Computed values

When the F_O defect in amorphous InGaZnO4 with a low mass density of 5.24 g cm⁻³ (at an O site originally bonded to Ga at 1.87 Å, In at 2.11 Å, In at 2.15 Å) is calculated with HISS (remark: a learned potential made the glass; not checked against measurements; one site in one model), the energy of reaction of ½F2 with the oxygen vacancy of charge 0 to give a filled site of charge +1 (Fermi level at the bottom of the conduction band, negative if energetically favourable) is -3.86 eV and the energy of reaction of ½F2 with the oxygen vacancy of charge +2 to give a filled site of charge +1 (Fermi level at the bottom of the conduction band, negative if energetically favourable) is -5.12 eV.